Simulation summary

Q: What does SCAN+rVV10 give for HfTi2SnS8 in No. 156 (pressure: 1 GPa)?
A: The hole effective mass (harmonic mean over directions) is 0.272 m₀.

Task: estimate the DFT (r2SCAN) result for AgAl5 in P4/mmm.
Answer: volume 16.1 Å³/atom